First-principles data

When PbSnI₄ (lead tin iodide) (#10) is calculated with PET-OMat-S+D3(BJ) (machine-learned potential), the mean atomic volume is 41.1 Å³ per atom.

We ran DFT-LDA on N substituting for O in anatase-type ZrO₂ (#141) (1/20 substitution) and found that its total spin magnetic moment of the cell is 1 μ_B and its largest local spin magnetic moment μ_spin is 0.480 μ_B.